Simulation summary

a free pair of neutral beryllium and zirconium atoms (lowest electronic state found, unrestricted calculation) was studied in scalar-relativistic MP2 (remark: unlike r2SCAN's), where its 2M_S at R = 0.1 Å equals 2, its 2M_S at R = 0.2 Å equals 2, its 2M_S at R = 0.4 Å equals 0.00, its 2M_S at R = 1.8 Å equals 0.00 and its 2M_S at R = 2 Å equals 2. Within scalar-relativistic MP2, a free pair of neutral titanium and hafnium atoms (lowest electronic state found, unrestricted calculation) (remark: unlike r2SCAN's) is found to have a 2M_S at R = 1.3 Å of 2 and a 2M_S at R = 1.4 Å of 2. Within scalar-relativistic r²SCAN, a free pair of neutral titanium and ruthenium atoms (lowest electronic state found, unrestricted calculation) is found to have a 2M_S at R = 0.8 Å of 0.00, a 2M_S at R = 0.9 Å of 0.00, a 2M_S at R = 1 Å of 0.00, a 2M_S at R = 1.1 Å of 0.00, a 2M_S at R = 1.2 Å of 0.00 and a 2M_S at R = 1.3 Å of 0.00. Within scalar-relativistic MP2, an isolated pair of neutral Li and Au atoms (lowest electronic state found, spin-unrestricted) (remark: unlike r2SCAN's) is found to have a 2M_S at R = 0.3 Å of 0.00.